DFT results

Crystal & Case & Functional & Remark & Result \\
\hline
Σ3 (112)[1-10] symmetric tilt grain boundary of CsCl-structured RuAl with substitutional Sn on Ru sites & areal solute density 4.59 atoms/nm² & r²SCAN + Landauer transport & this method missed its lab check on pure metals' clean boundaries; the solute changed the boundary's structure; may not be converged & solute-induced increase in specific grain boundary resistance 1.18 fΩ m²; specific resistance (resistance × area) 1.83 fΩ m²; ⟨R⟩, average electron reflection probability 71.4 %; Landauer conductance per unit area 0.3902 ×10¹⁵ S/m² \\
H-decorated (11-21)[1-100] symmetric tilt grain boundary in hcp Ru & solute in interstitial positions, 2.39 per nm² of boundary area & PBEsol + Landauer transport & the same calculation in r2SCAN missed its lab check on pure metals' clean boundaries; the solute hardly binds there; the solute's site lies off the boundary plane & solute-induced increase in specific grain boundary resistance 0.025 fΩ m²; specific resistance (resistance × area) 0.423 fΩ m²; ⟨R⟩, average electron reflection probability 39.8 %; Landauer conductance per unit area 0.9401 ×10¹⁵ S/m² \\
Co segregated to the Σ11 (332)[1-10] symmetric tilt GB in face-centred cubic Cu & Cu-site substitution, solute areal density 0.83 nm⁻² & PBEsol + Landauer transport & the same calculation in r2SCAN missed its lab check on pure metals' clean boundaries; the solute hardly binds there; the solute's site lies off the boundary plane; what a magnetic solute adds depends strongly on the functional; may not be converged & solute-induced increase in specific grain boundary resistance 0.072 fΩ m²; specific resistance (resistance × area) 0.254 fΩ m²; ⟨R⟩, average electron reflection probability 22.2 %; Landauer conductance per unit area 0.8732 ×10¹⁵ S/m² \\
Ta segregated to the Σ11 (113)[1-10] symmetric tilt GB in face-centred cubic Rh & Rh-site substitution, solute areal density 8.35 nm⁻² & LAK + Landauer transport & the same calculation in r2SCAN missed its lab check on pure metals' clean boundaries; the solute hardly binds there; the solute's site lies off the boundary plane; may not be converged & solute-induced increase in specific grain boundary resistance 0.478 fΩ m²; specific resistance (resistance × area) 0.664 fΩ m²; ⟨R⟩, average electron reflection probability 61.3 %; Landauer conductance per unit area 0.9230 ×10¹⁵ S/m² \\
P substituting for Al at the (211) twin boundary in θ-CuAl2 & areal solute density 1.36 atoms/nm² & LAK + Landauer transport & the same calculation in r2SCAN missed its lab check on pure metals' clean boundaries; may include another fault beside the boundary; may not be converged & solute-induced increase in specific grain boundary resistance 0.134 fΩ m²; specific resistance (resistance × area) 1.08 fΩ m²; ⟨R⟩, average electron reflection probability 50.3 %; Landauer conductance per unit area 0.4643 ×10¹⁵ S/m² \\
carbon at a Σ5 (001) twist boundary in body-centered cubic molybdenum & solute in interstitial positions, 2.01 per nm² of boundary area & LAK + Landauer transport & the same calculation in r2SCAN missed its lab check on pure metals' clean boundaries; may not be converged & solute-induced increase in specific grain boundary resistance 0.24 fΩ m²; specific resistance (resistance × area) 1.43 fΩ m²; ⟨R⟩, average electron reflection probability 63.0 %; Landauer conductance per unit area 0.4421 ×10¹⁵ S/m² \\
bcc W Σ3 (111)[1-10] symmetric tilt GB with C at the boundary & solute in interstitial positions, 2.87 per nm² of boundary area & PBEsol with spin–orbit coupling + Landauer transport & the same calculation in r2SCAN missed its lab check on pure metals' clean boundaries; the functionals differ widely on the added resistance; may not be converged & solute-induced increase in specific grain boundary resistance -0.010 fΩ m²; specific resistance (resistance × area) 1.43 fΩ m²; ⟨R⟩, average electron reflection probability 53.1 %; Landauer conductance per unit area 0.3714 ×10¹⁵ S/m² \\
Sc substituting for Al at the Σ11 (113)[1-10] symmetric tilt grain boundary in L12 Al3Sc & 0.9 solute atoms per nm² & LAK + Landauer transport & the same calculation in r2SCAN missed its lab check on pure metals' clean boundaries; may not be converged & solute-induced increase in specific grain boundary resistance -0.15 fΩ m²; specific resistance (resistance × area) 1.63 fΩ m²; ⟨R⟩, average electron reflection probability 48.2 %; Landauer conductance per unit area 0.2958 ×10¹⁵ S/m² \\
interstitial O at the Σ7 (321)[-111] symmetric tilt grain boundary in CsCl-type NiAl & 1.09 solute atoms per nm² & LAK + Landauer transport & the same calculation in r2SCAN missed its lab check on pure metals' clean boundaries; the solute changed the boundary's structure; may not be converged & solute-induced increase in specific grain boundary resistance -0.109 fΩ m²; specific resistance (resistance × area) 0.681 fΩ m²; ⟨R⟩, average electron reflection probability 41.5 %; Landauer conductance per unit area 0.6093 ×10¹⁵ S/m² \\
P at the Σ9 (221)[1-10] symmetric tilt grain boundary in fcc Ir & solute in interstitial positions, 4.51 per nm² of boundary area & PBEsol + Landauer transport & the same calculation in r2SCAN missed its lab check on pure metals' clean boundaries; may not be converged & solute-induced increase in specific grain boundary resistance 0.059 fΩ m²; specific resistance (resistance × area) 0.669 fΩ m²; ⟨R⟩, average electron reflection probability 56.9 %; Landauer conductance per unit area 0.8507 ×10¹⁵ S/m² \\
Al substituting for Co at the Σ3 (112)[1-10] symmetric tilt grain boundary in fluorite CoSi2 & areal solute density 0.96 atoms/nm² & LAK + Landauer transport & the same calculation in r2SCAN missed its lab check on pure metals' clean boundaries; may not be converged & solute-induced increase in specific grain boundary resistance -0.24 fΩ m²; specific resistance (resistance × area) 1.56 fΩ m²; ⟨R⟩, average electron reflection probability 55.7 %; Landauer conductance per unit area 0.3567 ×10¹⁵ S/m² \\
Ru substituting for Ni at the (110) twin boundary in MnP-type NiSi & 1.47 solute atoms per nm² & PBEsol + Landauer transport & the same calculation in r2SCAN missed its lab check on pure metals' clean boundaries; may not be converged & solute-induced increase in specific grain boundary resistance 0.25 fΩ m²; specific resistance (resistance × area) 1.40 fΩ m²; ⟨R⟩, average electron reflection probability 46.3 %; Landauer conductance per unit area 0.3314 ×10¹⁵ S/m² \\
Si substituting for Mo at the asymmetric 60° grain boundary (-9 3 4)/(-5 -1 20) in C11b MoSi2 & 6.63 antisite defects per nm², lowest-energy structure found & LAK + Landauer transport & the same calculation in r2SCAN missed its lab check on pure metals' clean boundaries; includes any change in the boundary's own structure; a lower structure may exist; sensitive to the cell, as the crystal has few channels; may not be converged & solute-induced increase in specific grain boundary resistance 12.3 fΩ m² \\
Cu at the Σ5 (210)[001] symmetric tilt grain boundary in fcc Al & interstitial, 5.61 solute atoms per nm² & PBEsol + Landauer transport & the same calculation in r2SCAN missed its lab check on pure metals' clean boundaries; may not be converged & solute-induced increase in specific grain boundary resistance -0.011 fΩ m²; specific resistance (resistance × area) 0.375 fΩ m²; ⟨R⟩, average electron reflection probability 35.9 %; Landauer conductance per unit area 0.9574 ×10¹⁵ S/m² \\
Ta-for-Si substitution at the (011) twin boundary of C54-TiSi2 & 0.88 nm⁻² solute, setting a < b < c & r²SCAN + Landauer transport & this method missed its lab check on pure metals' clean boundaries; may not be converged & solute-induced increase in specific grain boundary resistance 0.272 fΩ m²; specific resistance (resistance × area) 1.10 fΩ m²; ⟨R⟩, average electron reflection probability 40.2 %; Landauer conductance per unit area 0.3659 ×10¹⁵ S/m² \\